Calculated properties

Task: estimate the DD-PBE0 result for F on O's site in amorphous In-Ga-Zn oxide (In:Ga:Zn = 3:2:1) (at an O site originally bonded to Ga at 1.88 Å, Zn at 2.15 Å, In at 2.17 Å, Ga at 2.25 Å) (remark: a learned potential made the glass; not checked against measurements; one site in one model).
Answer: ΔE for filling V_O with ½F2 (q = 0 → +1, E_F = E_CBM, negative if favorable) -3.64 eV and ΔE for filling V_O with ½F2 (q = +2 → +1, E_F = E_CBM, negative if favorable) -4.78 eV